CuIn3P2Te2 [P-4m2], (0 0 1) face / r2SCAN+rVV10 (remark: may be polar) / surface energy: 1.0 J/m2